Simulation summary

Task: estimate the r2SCAN+rVV10 result for hexagonal Hf(0001) deposited on hexagonal Sc2O2S(0001).
Answer: smallest cross-interface atomic separation 2.14 Å and interface dipole Δ 1.58 eV